At the hybrid DFT (HSE06) level, keatite (SiO2) (P43212) shows a formation energy of -2.9 eV per atom. In experiments on SiO2 (α-quartz), the formation enthalpy is -910.7 kJ/mol (298 K, assessed for consistency with phase equilibria).

At the DFT (r2SCAN) level, the (11-20) surface of AlGeP (P3m1) (5.9 Å film) shows a work function of 5.2 eV.

According to DFT (r2SCAN), indium incorporated on the nickel sublattice in NiTl<sub>2</sub>OsO<sub>6</sub> (#225) (sublattice concentration 1/4) (remark: not the ground state; doubtful) has a substitution energy of -1.7 eV.

According to r2SCAN+rVV10, K substituting for Sr (10-fold site) in Sr4OCl6 (P63mc) (1 in 16) has a substitution energy of 4.2 eV.

According to DFT (PBEsol), hexagonal VSi<sub>2</sub> has a density of states within about 0.4 eV of the Fermi level of 0.475 states/eV per atom.

According to PET-MAD-S 1.6 (machine-learned potential), a neutral Ca interstitial in CaIn2SnTe4 (P2/m) (32-atom cell, from the pure elements) has a formation energy of -1.5 eV.

At the DFT (r2SCAN) level, a neutral platinum-site vacancy (site 3 of 4) in Ta<sub>2</sub>Pt<sub>9</sub>Ni (#123) (24-atom cell, chemical potentials of the pure elements) shows a formation energy of 1.8 eV.

According to hybrid DFT (HSE06), a neutral rhodium-on-germanium antisite defect in Sr<sub>2</sub>RuRhGe<sub>2</sub> (#115) (24-atom cell, chemical potentials of the pure elements) (remark: doubtful: it includes the strain energy of another functional's geometry) has a formation energy of 2.2 eV.

According to hybrid DFT (HSE06), RbClF (#139) has a volume of 26 Å³ per atom.

According to SevenNet-l3i5 (machine-learned potential), a neutral rhodium-site vacancy in RuRhAl<sub>2</sub> (#225) (32-atom cell, chemical potentials of the pure elements) has a formation energy of 2.4 eV.

According to hybrid DFT (HSE06), CaLaPt<sub>4</sub> (#216) has a density of states within about 0.4 eV of the Fermi level of 0.508 states/eV per atom.

At the hybrid DFT (HSE06) level, scandium incorporated on the hafnium sublattice in full-Heusler HfNi<sub>2</sub>Sn (#225) (sublattice concentration 1/8) shows a substitution energy of -0.3 eV.

According to HISS, bromine incorporated on the selenium sublattice in Pt<sub>3</sub>Bi<sub>2</sub>Se<sub>2</sub> (#199) (sublattice concentration 1/8) has a density of states within about 0.4 eV of the Fermi level of 0.180 states/eV per atom.

At the DFT (r2SCAN) level, YBiO<sub>4</sub> (001) (#13) (8.2 Å slab) shows an ionization potential of 7.5 eV.

According to DFT (PBEsol), a neutral strontium-site vacancy in SrZnO<sub>2</sub> (#152) (supercell of 36 atoms) has a net spin moment of the cell of 1.98 μB and a largest spin moment on one atom of 0.148 μB.

At the hybrid DFT (HSE06) level, a neutral hydrogen interstitial in HfZrGe<sub>2</sub>O<sub>8</sub> (#6) (supercell of 24 atoms) shows a theoretical widest gap near the Fermi level of 3.611 eV and a theoretical gap between filled and empty levels of 0.000 eV.